Simulation summary

HT-clinoenstatite MgSiO₃ | r2SCAN | net magnetic moment μ: 0.00 μ_B/atom
K₂NiN₄O₁₂ (Cc) | r2SCAN+rVV10 (remark: the magnetic order is undecided) | net magnetic moment μ: 0.00 μ_B/atom
Sr3In4Pb (Cmcm) | r2SCAN+rVV10 | net magnetic moment μ: 0.00 μ_B/atom
Ta₂TiHfB₄ (Pmm2) | r2SCAN | net magnetic moment μ: 0.00 μ_B/atom
wurtzite LiCl | r2SCAN+rVV10 | net magnetic moment μ: 0.00 μ_B/atom
GaZr₃C₂ (P6₃/mmc) | PBEsol | net magnetic moment μ: 0.00 μ_B/atom
Pt₃Ca (Pm3̄m) | r2SCAN | net magnetic moment μ: 0.00 μ_B/atom
Zr₂AlFeCa₃SiO₁₂ (I4̄2d) | r2SCAN+U | net magnetic moment μ: 0.00 μ_B/atom
Nb₂H (C222) | r2SCAN+rVV10 | net magnetic moment μ: 0.00 μ_B/atom
SnMgN₂ (I4₁/amd) | HSE06 | net magnetic moment μ: 0.00 μ_B/atom
Pb₂NbTi₃C₂ (P3m1) | r2SCAN | net magnetic moment μ: 0.00 μ_B/atom
Nb₁₂MnBi₃O₃₆ (P1) | r2SCAN (remark: the magnetic order is undecided) | net magnetic moment μ: 0.08 μ_B/atom
Al₁₂GaSc₁₁N₂₄ (Pm) | HSE06 | net magnetic moment μ: 0.00 μ_B/atom
CaTi2SnO6 (I4mm) | r2SCAN | net magnetic moment μ: 0.00 μ_B/atom
NdLi₃Se₃ (R3̄) | r2SCAN (remark: 4f moments left out) | net magnetic moment μ: 0.00 μ_B/atom
Cd₂MgSe₂S (Cmc2₁) | r2SCAN | net magnetic moment μ: 0.00 μ_B/atom
Ac₂Ca₅ (I4/mmm) | r2SCAN | net magnetic moment μ: 0.00 μ_B/atom
BiCeSrBaO₆ (P1̄) | r2SCAN+rVV10 | net magnetic moment μ: 0.00 μ_B/atom
Zn₂C₈O₈N₁₂H₂₀BrCl₃ (P1) | HSE06+D3 | net magnetic moment μ: 0.00 μ_B/atom
RuBi₃₁O₃₂Se₁₆ (P4mm) | r2SCAN | net magnetic moment μ: 0.00 μ_B/atom
Rb₃Br₂Cl (P3̄m1) | r2SCAN+rVV10 | net magnetic moment μ: 0.00 μ_B/atom
NaRe3As2 (C2/m) | r2SCAN | net magnetic moment μ: 0.00 μ_B/atom
HfMgSc₂ (Pmm2) | r2SCAN+rVV10 (remark: the magnetic order is undecided) | net magnetic moment μ: 0.07 μ_B/atom
Zr₄YN₅ (R3̄m) | r2SCAN | net magnetic moment μ: 0.00 μ_B/atom
PtZr₄Si (P4/mcc) | r2SCAN | net magnetic moment μ: 0.00 μ_B/atom
Al₂BaSb₂O₇ (R32) | r2SCAN | net magnetic moment μ: 0.00 μ_B/atom
RhSiTe (Pbca) | r2SCAN | net magnetic moment μ: 0.00 μ_B/atom
Co₂MoB₄ (Immm) | r2SCAN | net magnetic moment μ: 0.00 μ_B/atom
Al₂SrS₄ (Fddd) | HSE06 | net magnetic moment μ: 0.00 μ_B/atom
K₂S₂ (P6̄2m) | r2SCAN+rVV10 | net magnetic moment μ: 0.00 μ_B/atom
ZnMg₃S₄ (Pmn2₁) | r2SCAN | net magnetic moment μ: 0.00 μ_B/atom
Sn₃MnCd₄Ag₈Se₁₂S₄ (Cm) | r2SCAN+rVV10 | net magnetic moment μ: 0.09 μ_B/atom